GaAl4As2Sb3 [R3m] by r2SCAN => a-axis lattice constant 4.224 angstrom, lattice constant c 51.72 angstrom
Ti₃Pd₃Ge₂Si [P-62m], (10-10) slab, film thickness 5.7 Å by HSEsol (remark: doubtful: it includes the strain energy of another functional's geometry) => E_surf 2.31 J m⁻²
Mg₄La₂IrRh [Amm2], calcium replacing magnesium (CaMg) (next to 2 Ir, 5 La, 4 Mg and 1 Rh), 1 of 12 replaced by r²SCAN+SOC => electronic DOS in a window of about ±0.4 eV centered on the Fermi energy 0.610 states/eV per atom
CaCu₂Pd₂Zn₂ [Imm2] by r2SCAN => electronic DOS in a window of about ±0.4 eV centered on the Fermi energy 0.273 states/eV per atom, alloy formation enthalpy from the I4/mmm parent compounds CaCu₄Zn₂ and CaPd₄Zn₂ -51.68 meV per atom
hexagonal molybdenum disilicide, copper replacing silicon (CuSi), 1 of 18 replaced by r2SCAN => a-axis lattice constant 4.621 angstrom, lattice constant c 6.492 angstrom, mean distance between the dopant and its 10 nearest neighbours 2.597 angstrom, change in average atomic volume 0.246 %
NiCu [Pnma], (100) surface, 3.5 Å film by HSEsol => magnetic moment per atom 0.44 Bohr magnetons per atom
kesterite MgCu₂SnSe₄, lead replacing tin (PbSn), 1 of 4 replaced by HSE06 => ΔE_sub 0.79 eV
Hf₂Zr₂S₅Te₃ [Pm] by SCAN+rVV10 => electronic DOS in a window of about ±0.4 eV centered on the Fermi energy 0.150 states/eV per atom